Calculated properties

Crystal & Symmetry & Method & Remark & E$_f$ [eV/atom] & lab value \\
\hline
RuNbGe$_2$ & I-4m2 & PET-OMat-S (machine-learned potential) & - & -0.09 & - \\
Al$_2$CuRh & P4/mmm & PET-OMat-S (machine-learned potential) & - & -0.64 & - \\
ZrHfN$_2$ & P-6m2 & DFT (r2SCAN) & - & -1.88 & - \\
YKS$_2$ & R-3m & r2SCAN+rVV10 & doubtful: it includes the strain energy of another functional's geometry & -2.26 & - \\
TaW$_7$ & P-4m2 & DFT-PBEsol & - & 0.06 & - \\
SrAl2Ge2 & P-3m1 & DFT-PBEsol & - & -0.42 & - \\
Cd2ZnS2Se & I-4m2 & DFT-PBEsol & - & -0.64 & - \\
Hf$_2$CP & P-3m1 & DFT-PBEsol & - & -0.97 & - \\
ZnBaSbF & P4/nmm & DFT-PBEsol & - & -1.80 & - \\
SnGaBaH & P3m1 & MACE-MPA-0 (machine-learned potential) & - & -0.54 & - \\
Ba$_3$K & Fm-3m & r2SCAN+D4 & doubtful: it includes the strain energy of another functional's geometry & 0.14 & - \\
NbVN$_2$ & P-6m2 & DFT (LDA) & - & -1.48 & - \\
TiZrN & Pmn2$_1$ & DFT (r2SCAN) & - & -1.37 & - \\
NiMoWTi & F-43m & PET-OMat-S (machine-learned potential) & - & -0.05 & - \\
BAlSb$_2$ & R3m & DFT (LDA) & - & 0.32 & - \\
K$_4$ClF$_3$ & Pm-3m & LAK & doubtful: it includes the strain energy of another functional's geometry & -2.73 & - \\
GaIn$_2$P$_2$As & I-4m2 & PET-OMat-S (machine-learned potential) & - & -0.26 & - \\
rock-salt BP & - & PBEsol+D3(BJ) & - & 0.49 & BP (cubic, F-43m): formation enthalpy -27.6 kcal/mol (298 K) \\
GaInN$_2$ & P3m1 & DFT-PBE & - & -0.23 & - \\
GaBPSb & P3m1 & PET-OMAD-S (machine-learned potential) & - & -0.03 & - \\
Al$_2$GaP$_3$ & P3m1 & DFT-PBEsol & - & -0.52 & - \\
In$_3$Pt$_2$ & P-3m1 & DFT-PBEsol & - & -0.49 & - \\
ScInN2 & R-3m & DFT (r2SCAN) & doubtful: it includes the strain energy of another functional's geometry & -1.05 & - \\
TiSe$_2$ & I4$_1$/amd & DFT (r2SCAN) & - & -1.10 & - \\